Simulation summary

amorphous oxide of In and Zn in the atomic ratio 1:5, O atom (neighbours Zn at 2.00 Å (which has 5 O), Zn at 2.02 Å (5 O), Zn at 2.06 Å (4 O), Zn at 2.17 Å (5 O), In at 2.17 Å (6 O)), defect-free quenched configuration #3; HSE06 ΔSCF on r²SCAN geometries (remark: not checked against measurements; a learned potential made the glass); O 1s binding energy relative to the average for oxygen in the defect-free film -0.66 eV
amorphous In2O3, O atom (bonded to 3 In at 2.05 to 2.15 Å) (the higher in coupling of 2 such), defect-free quenched configuration #7; HSE06 on r²SCAN geometries (remark: such values missed their lab check; a learned potential made the glass); ¹⁷O quadrupolar coupling constant C_Q 5.82 MHz
an adatom of Si on free-standing monolayer 1T-SnS2; HSE06 (remark: at one charge the adatom has sunk in, nearly as a split interstitial; the same atoms are lower as another defect; such values missed their lab check); trap level Et − Ev (2+/+) 1.24 eV; trap depth Ec − Et (2+/+) 1.29 eV; vacuum-referenced (+2/+1) charge transition level -6.21 eV; trap level Et − Ev (+/0) 1.77 eV; trap depth Ec − Et (+/0) 0.75 eV; vacuum-referenced (+1/0) charge transition level -5.67 eV
polar orthorhombic (Pca21) Hf0.5Zr0.5O2, in-plane cell vectors of the polar phase's (011) plane scaled by +1% biaxial strain, own orientation of lowest energy, one special quasi-random Hf16Zr16O64 cell; r²SCAN+rVV10; Hf effective coordination number 6.7; average bond length lav of Hf 2.139 Å; Zr effective coordination number 6.7; average bond length lav of Zr 2.151 Å; O effective coordination number 3.4; average bond length lav of O 2.144 Å
tetragonal P42/nmc ZrO2 with Y substituting 12.5% of the cation sites and charge-compensating vacancies on 3.12% of the O sites, in-plane cell vectors of the polar phase's (001) plane scaled by 0% biaxial strain, own orientation of lowest energy, one special quasi-random Zr28Y4O62 cell; r²SCAN+rVV10 (remark: this method missed its lab check; a more distorted form of the stress-free polar phase is lower; the tetragonal cell is distorted, and is tetragonal only on average); total energy difference with respect to the Pca2_1 ferroelectric film -26.9 meV per formula unit
hexagonal NbSi2 in P6_222, Ru replacing Si; r2SCAN (remark: not checked against measurements); solution energy of Ru relative to bulk Ru and bulk Si 1.91 eV
SiO2 (amorphous, ordinary density, from bond switching), reaction Si-O + HBr → Si-Br + H-O of one molecule with one Si-O bond, attack on the Si of an SiO4 unit at one 1.64 Å bond chosen for a low saddle point, leaving O shared by 2 Si with a bridging angle of 113°; transition-state theory on r²SCAN+rVV10 (remark: not checked against measurements; the glass is a bond-switching model; the highest of 2 saddles; rough, as the saddle's unstable mode wasn't resolved; no tunnelling or back reaction); log10 of the attempt frequency in s⁻¹ at 25 °C, including the zero-point energy factor 10.9; intrinsic rate constant at 400 °C with the molecule in place at the bond (log10 of the value in s⁻¹) 4.8; common logarithm of the rate per bond in s⁻¹ at sorption equilibrium with 1 bar of gas at 400 °C -0.8; log10 of the attempt frequency in s⁻¹ at 400 °C, including the zero-point energy factor 11.5; intrinsic rate constant at 900 °C with the molecule in place at the bond (log10 of the value in s⁻¹) 7.9; common logarithm of the rate per bond in s⁻¹ at sorption equilibrium with 1 bar of gas at 900 °C 1.7
amorphous In-Ga-Zn oxide (In:Ga:Zn = 2:1:1), Zn atom (bonded to 4 O; 3.38 Å from the defect) at an O vacancy holding one H (charge +1; as H on metal; the missing O was bonded to 1 In and 2 Ga; nearest metals Ga at 1.7 Å, Ga at 2.2 Å, In at 2.3 Å, In at 3.0 Å and Zn at 3.4 Å); r2SCAN (remark: not checked against measurements; a learned potential made the glass; without the cell's charged background, about 0.2 eV higher per unit of positive charge; with the core hole its sign may differ); initial-state Zn 1s core-level binding energy shift relative to the Zn average in the defect-free film 0.19 eV; Zn 1s BE shift (initial state only, same atom, defective minus pristine) -0.13 eV
an N dangling bond (backed by three Ga) near the interface of SiO2 on the polar faces of Al0.25Ga0.75N, 0.9 Å into the Al0.25Ga0.75N from interface 2, the N face, (000-1), of Al0.25Ga0.75N against SiO2, total charge 0, reaction: N-H + H′2 → N-H′ + HH′; HISS + transition-state theory with a kT/h prefactor (remark: one path at one site in one model; not checked against measurements); order of magnitude, log10(k/s⁻¹), of the forward rate with zero-point vibrational energy correction at 125 °C -20.8; order of magnitude, log10(k/s⁻¹), of the forward rate with zero-point vibrational energy correction at 400 °C -6.8; base-10 logarithm of the reverse rate constant (s⁻¹) including zero-point energy at 125 °C -20.8; base-10 logarithm of the reverse rate constant (s⁻¹) including zero-point energy at 400 °C -6.8
reaction Hf(CH3O)(MeCp)* → Hf(CH3O)* + (MeCp)* on Hf/N-terminated HfN(100); harmonic transition-state theory on optB88-vdW//rev-vdW-DF2 (remark: the same calculation in rev-vdW-DF2 missed its lab check on barriers); log10 kf(200 °C) in s⁻¹ -7.5; log10 kf(300 °C) in s⁻¹ -4.0; log10 kf(400 °C) in s⁻¹ -1.5; log10 of the reverse rate coefficient in s⁻¹ per surface site at 300 °C, for unit coverages of the reacting species 6.9
SiHCl3 adsorbed on silicon-terminated CoSi2(111) with a precoverage of 3.4 ethylcyclopentadienyl per nm², surface cell area 1.49 nm²; r²SCAN+rVV10//rev-vdW-DF2 (remark: the same calculation in rev-vdW-DF2 missed its lab check on clean surfaces; the layer has a lower arrangement that the search missed; the clean surface's cell may differ in width); shift in adsorption energy vs. the clean surface (positive if weaker) -0.03 eV
cubic GaAl3P4 in P-43m, Ta replacing Ga, chemically ordered alloy; HSE06; ZPL energy for hole capture by the 0 charge state 1.24 eV; lattice relaxation energy for hole capture by the 0 charge state 0.15 eV; average phonon energy for hole capture in charge state 0 47 meV; Huang–Rhys factor S (lower bound, hole capture, q = 0) 3.2; classical hole capture barrier (q = 0) 2.02 eV; emission maximum assuming radiative hole capture by a center of charge 0 1.09 eV
organosilicate glass (SiCOH) in porous form (methyl:Si = 2:3, cell formula Si27C18O45H54), reaction Si-CH3 + H2S → Si-SH + CH4 of one molecule with one Si-CH3 bond, at one 1.84 Å bond picked as typical, with the attacked Si bonded to O at 1.62, O at 1.62, O at 1.64 and C at 1.84 Å, and the leaving C to H at 1.09, H at 1.09, H at 1.10 and Si at 1.84 Å at angles of 111°, 111° and 111° to the bond, with the molecule beside it, before it reacts; r²SCAN+rVV10 (remark: the glass is a bond-switching model); net Bader charge of the silicon atom under attack 3.15 e; Bader charge q(C) of the leaving atom -0.77 e; net Bader charge on the reacting molecule's S 0.03 e; net atomic charge of the transferred H from Bader analysis -0.01 e
hexagonal Ti2AlN in P6_3/mmc, fluorine trapped by the nitrogen vacancy; r²SCAN+rVV10 on rescaled r²SCAN geometries (remark: not checked against measurements); base-10 logarithm of the number of vacancies per host atom needed to bind half of the fluorine atoms at 100 °C -15.8; base-10 logarithm of the number of vacancies per host atom needed to bind half of the fluorine atoms at 400 °C -8.9; base-10 logarithm of the number of vacancies per host atom needed to bind half of the fluorine atoms at 800 °C -5.7
amorphous In-Ga oxide (In:Ga = 2:1), Ga atom (neighbours O at 1.90, 1.95, 1.97, 2.00, 2.14 and 2.22 Å; nearest metal Ga at 2.89 Å; 2.63 Å from the defect) at interstitial H (charge +1; as a hydroxyl; nearest metals In at 2.6 Å, Ga at 2.6 Å, In at 2.7 Å, In at 2.8 Å and In at 3.5 Å); r2SCAN (remark: not checked against measurements; a learned potential made the glass; without the cell's charged background, about 0.2 eV higher per unit of positive charge; with the core hole its sign may differ); initial-state Ga 1s core-level binding energy shift relative to the Ga average in the defect-free film 0.16 eV; Ga 1s BE shift (initial state only, same atom, defective minus pristine) 0.29 eV
H-Si(110) surface with each top Si atom singly terminated, etch step (*Si)(*SiH)2Si• + CF4(g) → (*Si)(*SiH)2SiF + CF3(g) (the dangling bond taking F from CF4), 1.25 nm² surface cell; r²SCAN+rVV10 (remark: its k-points omit Γ, so the gap may be too wide); bottom of the slab's unoccupied states relative to vacuum at the end of the step, with any evolved gas removed -3.37 eV